Simulation summary

Crystal, Case, Theory, Remark, Energy relative to the polar orthorhombic Pca2_1 phase [meV per formula unit]
tetragonal polymorph of HfO2 (P42/nmc) with 6.25% of its cation sites taken by Ba and 6.25% by W, "zero external stress, random alloy modelled by one Hf28Ba2W2O64 SQS", LDA, "the same calculation in r2SCAN+rVV10 missed its lab check; the tetragonal cell is distorted, and is tetragonal only on average", -6.4
tetragonal polymorph of ZrO2 (P42/nmc) with 3.12% of its cation sites taken by Sr and 3.12% by W, "zero external stress, random alloy modelled by one Zr30SrWO64 SQS", r²SCAN+rVV10, this method missed its lab check, 8.3
antipolar orthorhombic (Pbca) ZrO2 with Se on 1.56% of the anion sites, Zr32O63Se cell at its equilibrium lattice parameters, r²SCAN+rVV10, not checked against measurements, -15.8
monoclinic (P21/c) ZrO2 where Al and Si occupy 6.25% and 3.12% of the cation sites and compensating vacancies occupy 1.56% of the O sites, "zero external stress, random alloy modelled by one Zr29Al2SiO63 SQS", LDA, not checked against measurements; the polar phase is strongly distorted; the monoclinic phase is strongly distorted, -14.5